Calculated properties

| Compound | Space group | Case | Theory | Remark | Result |
|---|---|---|---|---|---|
| zinc-blende carborundum | - | vanadium substitutional on Si, defect charge of +1 | r²SCAN | - | isotropic on-site force constant of V 28.0 eV/Å² |
| gallium monoarsenide (GaAs) | - | vanadium substitutional on Ga, neutral defect with 2 unpaired electrons | GGA-PBEsol | from a small supercell, whose images affect the defect strongly | isotropic on-site force constant of V 11.9 eV/Å² |
| carbon (C) | Fd3̄m | vanadium on a lattice site, charge state +1, V relaxed off-center | GGA-PBEsol | from a small supercell, whose images affect the defect strongly | minimum principal value of the onsite force-constant tensor Φ_ii of the vanadium atom 24.9 eV/Å²; on-site IFC of V (intermediate axis) 57.7 eV/Å²; on-site force constant of V along the stiffest direction 57.7 eV/Å² |
| IGZO (ZnInGaO₄) | R3m | vanadium substitutional on In, ordered host, defect in charge state +2 | GGA-PBEsol | its small supercell probably lowers the symmetry | minimum principal value of the onsite force-constant tensor Φ_ii of the vanadium atom 18.0 eV/Å²; on-site IFC of V (intermediate axis) 26.8 eV/Å²; on-site force constant of V along the stiffest direction 26.8 eV/Å² |